Neutral interstitial H (Hᵢ) in monoclinic MnS₂ (Pm) (Mn-rich limit, 24-atom supercell) was studied in MACE-MPA-0 (machine-learned potential) (remark: doubtful: it includes the strain energy of another functional's geometry), where its formation energy equals -0.23 eV. Within DFT (PBEsol), a neutral Cr vacancy in Ag2CrO2 (P-3m1) (35-atom cell, from the pure elements) is found to have a formation energy of 3.41 eV. Neutral Ti on the In site (Ti(In)) in hexagonal Ti₃Rh₂In₃ (P6̄2m) (24-atom supercell, elemental reference states) was studied in r2SCAN+SOC, where its formation energy equals 0.86 eV. Within PET-OMAD-S (machine-learned potential), a neutral K vacancy (V(K)) in hexagonal Cs₅KBi₂ (P6̄m2) (32-atom supercell, elemental reference states) is found to have a formation energy of 0.84 eV. A neutral Al vacancy (V(Al)) (site 3 of 3) in tetragonal Cu₂GaAl₃ (P4̄m2) (48-atom supercell, elemental reference states) was studied in r2SCAN+SOC (remark: doubtful), where its formation energy equals 2.13 eV. A neutral In vacancy (V(In)) in hexagonal Mg₂Ni₃In (P6₃/mmc) (36-atom supercell, elemental reference states) was studied in PET-OMat-S (machine-learned potential), where its formation energy equals 1.77 eV. A neutral Fe vacancy (V(Fe)) (site 2 of 2) in triclinic Rb₄Fe₂S₅ (P1̄) (44-atom supercell, elemental reference states) was studied in WC (remark: not the ground state; doubtful: it includes the strain energy of another functional's geometry), where its formation energy equals 1.71 eV. Neutral interstitial O (Oᵢ) in orthorhombic Zr₅Ti₃N₄ (Pmm2) (36-atom supercell, elemental reference states) was studied in MACE-MPA-0 (machine-learned potential), where its formation energy equals -4.75 eV.